DFT results

| Compound | System | Theory | Remark | Result |
|---|---|---|---|---|
| Al2O3 (amorphous, bare surface) | surface Al atom (bonded to 5 O, and to N of the adsorbate; 0.9 Å below the adsorbate-free surface's top heavy atom) beside reacted SiMe3(NMe2) (split into C4H12NSi (on Al and O) and CH3 (on Al)), 0.90 nm⁻² coverage | PBEsol ΔSCF on r2SCAN+rVV10 geometries | its lab check passed, but had no case like this; one small patch, and a learned potential made the glass; its calibration, in a metal, may not carry over; other products may be lower | binding energy E_b of the aluminum 2p3/2 level with respect to the vacuum level of the surface without adsorbates (calibrated to one measured line) 79.95 eV |
| pristine aluminum (111) substrate | surface Al atom (bonded to 7 Al, and to Cl and W of the adsorbate; 0.3 Å above the adsorbate-free surface's top heavy atom) beside intact adsorbed WCl5, 0.91 nm⁻² coverage | r2SCAN ΔSCF on r2SCAN+rVV10 geometries | its lab check passed, but had no case like this; may be in another magnetic state | binding energy of the Al 2p3/2 photoemission line (zero at the Fermi level, calibrated using one measured line) 72.86 eV; E_B(Al 2p3/2) − E_B(substrate Al 2p3/2) 0.21 eV; initial-state part of BE(Al 2p3/2) − BE(substrate Al 2p3/2) 0.46 eV; Al 2p3/2 final-state shift vs. the substrate line -0.25 eV |
| bare AlN(10-10) surface | surface Al atom (bonded to 3 N, and to F of the adsorbate; 0.1 Å below the adsorbate-free surface's top heavy atom) beside reacted hexafluoroacetylacetone (enol) (split into C5H2F5O2 (on Al and N) and F (on Al)), 1.08 nm⁻² coverage | PBEsol ΔSCF on r2SCAN+rVV10 geometries | its lab check passed, but had no case like this; its calibration, in a metal, may not carry over; other products may be lower | binding energy E_b of the aluminum 2p3/2 level with respect to the vacuum level of the surface without adsorbates (calibrated to one measured line) 78.34 eV |